Computed values

formula, symmetry, functional, remark, heat of formation [eV per atom], experimental value
CaCu₄Zn₂, No. 139, DFT-PBEsol, -, -0.1, -
I₂Sr, No. 61, GAM, doubtful: it includes the strain energy of another functional's geometry, -1.7, formation enthalpy -558.1 kJ/mol (298 K)
S₄SnZn₃, No. 215, DFT-r2SCAN, -, -0.7, -
BaAg2Sn2, I4/mmm, DFT-HSE06, doubtful: it includes the strain energy of another functional's geometry, -0.4, -
AlAu₅, No. 189, MACE-MPA-0 (machine-learned potential), -, -0.1, -
Au₃InSc₂, No. 164, PET-OMat-S (machine-learned potential), -, -0.7, -
Al₃V₂, No. 83, OFR2, doubtful: it includes the strain energy of another functional's geometry, -0.2, -
Nb₄Sn₃, No. 139, DFT-PBEsol, -, -0.2, -
Ca2NF, Fd-3m, N12, doubtful: it includes the strain energy of another functional's geometry, -1.9, -
OsSbTa, No. 216, PET-MAD-S 1.6+D3(BJ) (machine-learned potential), -, -0.3, -
Al₅CuRu₄, No. 83, r2SCAN+SOC, doubtful: it includes the strain energy of another functional's geometry, -0.7, -
AlRu₃Sc₂, No. 65, DFT-r2SCAN, -, -0.6, -
B₈Mo₂ReW, No. 6, DFT-PBEsol, -, -0.4, -
Hf₂SSe₃, No. 31, PET-OMAD-S+D3(BJ) (machine-learned potential), -, -1.4, -
Y2ScIn2, P4/mbm, DFT-HSE06, doubtful: it includes the strain energy of another functional's geometry, -0.5, -
CoMoNi₂Si₄W, No. 8, optB88-vdW, doubtful: it includes the strain energy of another functional's geometry, 0.0, -